First-principles data

Compound, Space group, System, Theory, Calculated density [g cm⁻³], Cohesive energy (E_coh) [eV/atom]
LuKSe2, "I41/amd, #141", without spin polarization, r²SCAN, 5.66, 4.36